First-principles data

When NbFe3 in Pm-3m is calculated with GGA-PBEsol, the volumetric mass density is 9.096 g/cc, the mean distance to the closest neighbouring atom is 2.562 Å, the unit-cell edge length a is 3.623 Å and the average distance from the Nb site to its 12 nearest neighbors is 2.562 Å.
When tetragonal Cd$_{2}$Ba$_{2}$Sb$_{2}$O in I4/mmm is calculated with r²SCAN, the volumetric mass density is 6.178 g/cc, the mean distance to the closest neighbouring atom is 2.708 Å, the unit-cell edge length a is 4.897 Å, the cell length c is 17.02 Å and the average distance from the Cd site to its 2 nearest neighbors is 2.448 Å.
We ran GGA-PBEsol on orthorhombic Cu$_{3}$Pt$_{2}$Ir in Pmmm and found that its volumetric mass density is 16.20 g/cc, its mean distance to the closest neighbouring atom is 2.534 Å, its unit-cell edge length a is 2.687 Å, its b is 3.740 Å, its cell length c is 7.883 Å and its average distance from the Ir site to its 12 nearest neighbors is 2.699 Å.
We ran GGA-PBEsol on trigonal CoPtPdTe$_{6}$ in P312 and found that its volumetric mass density is 8.916 g/cc, its mean distance to the closest neighbouring atom is 2.573 Å, its unit-cell edge length a is 6.857 Å, its cell length c is 5.150 Å and its average distance from the Co site to its 6 nearest neighbors is 2.541 Å.
We ran r²SCAN on rhombohedral HfAl$_{2}$SrO$_{6}$ in R32 and found that its volumetric mass density is 6.803 g/cc, its mean distance to the closest neighbouring atom is 1.953 Å, its unit-cell edge length a is 5.250 Å, its cell length c is 12.76 Å and its average distance from the Hf site to its 3 nearest neighbors is 2.045 Å.
When monoclinic MgSnPbSe$_{3}$ in P2$_{1}$/m is calculated with HSE, the volumetric mass density is 5.404 g/cc, the mean distance to the closest neighbouring atom is 2.674 Å, the unit-cell edge length a is 8.985 Å, the b is 4.210 Å, the cell length c is 9.561 Å and the interaxial angle β in the conventional cell is 93.81 °.
We ran r²SCAN on tetragonal Fe$_{2}$MoCrTi$_{4}$ in P4/mmm and found that its volumetric mass density is 6.813 g/cc, its mean distance to the closest neighbouring atom is 2.594 Å, its unit-cell edge length a is 4.229 Å, its cell length c is 6.149 Å and its average distance from the Fe site to its 8 nearest neighbors is 2.572 Å.
We ran r²SCAN on tetragonal Pb$_{5}$Se$_{4}$Te in I4/m and found that its volumetric mass density is 8.033 g/cc, its mean distance to the closest neighbouring atom is 3.070 Å, its unit-cell edge length a is 9.870 Å, its cell length c is 6.279 Å and its average distance from the Pb site to its 6 nearest neighbors is 3.128 Å.